DFT results

[binary-encounter-Bethe (BEB) theory on Hartree-Fock orbitals with an ωB97M-V threshold] gaseous RhO(OH), name: hydroxooxorhodium (remark: not checked against measurements; Hartree-Fock's electronic state may differ from DFT's): peak electron-impact TICS = 7.80 Å², E(σ_max) for electron-impact ionization = 94 eV
[binary-encounter-Bethe (BEB) theory on Hartree-Fock orbitals with an ωB97M-V threshold] gaseous SnH3(OSiMe3), name: trihydrido(trimethylsiloxo)tin (remark: not checked against measurements): peak electron-impact TICS = 17.8 Å², E(σ_max) for electron-impact ionization = 72 eV
[binary-encounter-Bethe (BEB) theory on Hartree-Fock orbitals with an ωB97M-V threshold] gaseous MnOF, name: fluorooxomanganese (remark: not checked against measurements; its ionization threshold is unsure; Hartree-Fock's electronic state may differ from DFT's; spin-contaminated): peak electron-impact TICS = 5.38 Å², E(σ_max) for electron-impact ionization = 112 eV
[binary-encounter-Bethe (BEB) theory on Hartree-Fock orbitals with an ωB97M-V threshold] gaseous C6F14, name: perfluorohexane (remark: its ionization threshold is unsure): peak electron-impact TICS = 19.9 Å²
[binary-encounter-Bethe (BEB) theory on Hartree-Fock orbitals with an ωB97M-V threshold] gaseous ScCl2(NHMe), name: dichloro(methylamido)scandium (remark: not checked against measurements; Hartree-Fock's electronic state may differ from DFT's): peak electron-impact TICS = 14.5 Å², E(σ_max) for electron-impact ionization = 72 eV
[binary-encounter-Bethe (BEB) theory on Hartree-Fock orbitals with an ωB97M-V threshold] gaseous Sn(SiMe3)Cl3, name: trichloro(trimethylsilyl)tin (remark: not checked against measurements): peak electron-impact TICS = 23.7 Å², E(σ_max) for electron-impact ionization = 70 eV
[binary-encounter-Bethe (BEB) theory on Hartree-Fock orbitals with an ωB97M-V threshold] gaseous Ru(CO)4(OH2), name: aquatetracarbonylruthenium (remark: not checked against measurements; Hartree-Fock's electronic state may differ from DFT's): peak electron-impact TICS = 17.6 Å², E(σ_max) for electron-impact ionization = 92 eV
[binary-encounter-Bethe (BEB) theory on Hartree-Fock orbitals with an ωB97M-V threshold] gaseous GaH(AsH3), name: (arsine)hydridogallium (remark: not checked against measurements): peak electron-impact TICS = 9.51 Å², E(σ_max) for electron-impact ionization = 57 eV